DFT results

crystal	symmetry	case	theory	remark	average electron effective mass [m0]
ordered PbCd2Se1.5Te1.5	Cm, no. 8	1.5 GPa	PBEsol+D3(BJ)	-	0.33
C2N4O4S3	C2/c, no. 15	3 GPa	HSE06+D3	-	2.61
C2N2S2Se	Pnma, no. 62	(001) in-plane biaxial strain of +3.6%, no out-of-plane cell relaxation	HISS	-	0.84
C6Br4O6Ru2	C2/m, no. 12	+2.4% shear deformation between [100] and [010]	HSE06+D3	doubtful	3.38
Ag2CaI4	C2/m, no. 12	-	DFT (r2SCAN)	-	0.33
AgCuS	Cmcm, no. 63	-	DFT (r2SCAN)	-	0.43
C4H10Br2CuN10	P-1, no. 2	2 GPa	r2SCAN+D3(BJ)	doubtful	5.23
Cu4I3Cl	P-43m	-1.5% biaxial strain in the (001) plane, other dimensions held	GFN1-xTB (tight binding)	-	0.21
ordered Ba0.25Sr0.5Ca0.25S	Cmmm, no. 65	(001) in-plane biaxial strain of -3%, no out-of-plane cell relaxation	hybrid DFT (HSE06)	doubtful	0.40
ordered Rb1.5K0.5CuSb	Pm, no. 6	-	hybrid DFT (HSE06)	-	0.25
Cs3AlF6	I4/mmm	-	DFT (PBEsol)	-	0.45
MgInAsSe	R3m, no. 160	-	DFT (r2SCAN)	-	0.08
MgHg2Zn3Te6	Cm, no. 8	-	DFT (PBEsol)	-	0.05
C13H6F3I2N	P2_12_12_1, no. 19	4 GPa	rVV10	doubtful: the cell isn't fully relaxed	3.33
KIrSe2	P-3m1	-	GAM	-	0.37
AgC4N3	Ima2, no. 46	4 GPa	rev-vdW-DF2	doubtful	2.63
C26H12S8	P-1, no. 2	1 GPa	vdW-DF	doubtful	2.25
C14H4Se12	P-1, no. 2	at the lattice parameters of C14H4S12	HSE06+D3(BJ)	-	1.68
Cd5Hg2Te7	R3m, no. 160	-	DFT (r2SCAN)	-	0.04
GeBi2Te4	R-3m, no. 166	+1% (10-10) biaxial strain	rVV10	-	0.13
ordered Mg0.25Hg0.5Zn0.25Se	Ama2, no. 40	-	N12	-	0.05
HgBe4S3Se2	Imm2	-	DFT (r2SCAN)	-	0.41
Ga2S3	I4_1md, no. 109	under uniaxial strain of -1% in the [001] direction	DFT (r2SCAN)	doubtful	0.32
Si2CN4	Aea2, no. 41	under uniaxial strain of -1% in the [010] direction	r2SCAN+rVV10	doubtful: the result may have an error that comes from the set-up or the analysis	1.03